r²SCAN predicts that Sr3Hf2PbO9 (P-3m1) has a crystal density of 7.513 g/cc, a mean nearest-neighbour distance of 2.232 Å, a unit-cell parameter a of 5.869 Å, a unit-cell parameter c of 7.193 Å and an avg. NN distance at the Sr site (12 neighbors) of 2.936 Å. HSE06 predicts that gallium scandium indium nitride (GaSc3InN5) (Imm2) has a crystal density of 5.784 g/cc, a mean nearest-neighbour distance of 2.190 Å, a unit-cell parameter a of 3.166 Å, a b-axis lattice constant of 4.508 Å, a unit-cell parameter c of 15.67 Å and an avg. NN distance at the Ga site (6 neighbors) of 2.197 Å. r²SCAN gives Cd1 Ga4 Sb4 Te1 (R3m) a crystal density of 5.568 g/cc, a mean nearest-neighbour distance of 2.673 Å, a unit-cell parameter a of 4.376 Å, a unit-cell parameter c of 54.28 Å and an avg. NN distance at the Te site (4 neighbors) of 2.775 Å. r²SCAN gives C1 N3 Ta2 V2 (P3m1) a crystal density of 10.88 g/cc, a mean nearest-neighbour distance of 2.134 Å, a unit-cell parameter a of 2.876 Å, a unit-cell parameter c of 11.03 Å and an avg. NN distance at the V site (6 neighbors) of 2.110 Å. r²SCAN gives Al1 As1 Ga1 In2 P1 Sb2 (Cm) a crystal density of 5.020 g/cc, a mean nearest-neighbour distance of 2.515 Å, a unit-cell parameter a of 14.18 Å, a b-axis lattice constant of 4.305 Å, a unit-cell parameter c of 7.430 Å and a cell angle beta (conventional cell) of 99.57 degrees. r²SCAN gives intermetallic NbV2Au3 (P4/mmm) a crystal density of 13.66 g/cc, a mean nearest-neighbour distance of 2.780 Å, a unit-cell parameter a of 2.780 Å, a unit-cell parameter c of 12.36 Å and an avg. NN distance at the Au site (12 neighbors) of 2.825 Å. r²SCAN gives Ga2 Hf2 V1 Zn2 Zr1 (C222) a crystal density of 9.434 g/cc, a mean nearest-neighbour distance of 2.809 Å, a unit-cell parameter a of 5.826 Å, a b-axis lattice constant of 7.856 Å, a unit-cell parameter c of 5.918 Å and a Zr–neighbour distance averaged over the 12 closest atoms of 2.919 Å. r²SCAN predicts that lithium magnesium zinc arsenide (Li4MgZn3As4) (P-43m) has a crystal density of 4.265 g/cc, a mean nearest-neighbour distance of 2.573 Å, a unit-cell parameter a of 5.975 Å, a Mg–neighbour distance averaged over the 4 closest atoms of 2.630 Å and a Zn–neighbour distance averaged over the 4 closest atoms of 2.574 Å.